Simulation summary

At the DFT (r2SCAN) level, RbPbRhF$_{6}$ (space group Imma, orthorhombic) shows a mean Rb Bader volume of 27.8 Å³, a mean Pb Bader volume of 21.1 Å³, a mean Rh Bader volume of 12.2 Å³ and a mean F Bader volume of 15.4 Å³.
At the r²SCAN+rVV10 level, Y$_{6}$IrAs$_{2}$ (space group P-62m, hexagonal) shows a N(E$_{F}$) with SOC of 0.40 per eV per atom.
According to DFT (r2SCAN), La$_{6}$Pd$_{5}$Ag (space group Immm, orthorhombic) has a La–Pd nearest-neighbor distance of 3.07 angstrom and a La–Ag nearest-neighbor distance of 3.23 angstrom.
At the r²SCAN+rVV10 level, Cs$_{2}$Ag$_{2}$ZrS$_{4}$ (space group C222, orthorhombic) shows an electron effective mass along [100] of 0.49 m_0, an electron effective mass along b of 0.69 m_0 and a m$_{e}$* along c of 0.70 m_0.
According to r²SCAN+rVV10, Ba$_{2}$EuCl$_{7}$ (space group P2$_{1}$/c, monoclinic) has a ratio of bulk to shear moduli (K/G) of 2.31, a longitudinal wave speed c$_{L}$ of 3.66 km/s, a speed of sound (transverse waves) of 1.92 km/s, a mean sound velocity v$_{m}$ of 2.15 km/s, a Debye temperature (Θ$_{D}$) of 211 K and a κ$_{ph}$,min of 0.45 W m⁻¹ K⁻¹.
At the r²SCAN+rVV10 level, In$_{4}$SnSe$_{7}$ (space group Pmn2$_{1}$, orthorhombic) shows a DOS effective mass m$_{d}$* of the conduction band of 1.3 m_0, a CB effective density of states at 300 K of 3.8e+19 cm⁻³, a gap to the next-higher conduction band of 0.00 eV, a hole effective mass m$_{p}$* of 1.9 m_0, a hole density-of-states effective mass of 2.7 m_0 and a hole effective density of states (Nv) at 300 K of 1.1e+20 cm⁻³.
At the DFT (r2SCAN) level, K$_{2}$PbCu(NO$_{2}$)$_{6}$ (space group Fmmm, orthorhombic) shows a magnitude of the spin contribution to the copper magnetic moment in the presence of SOC of 0.54 μB and a total spin magnetization with SOC of 1.00 μB per formula unit.
According to r²SCAN+rVV10, LaGa2Bi (space group P4/mmm) has a K$_{0}$ of 60 GPa.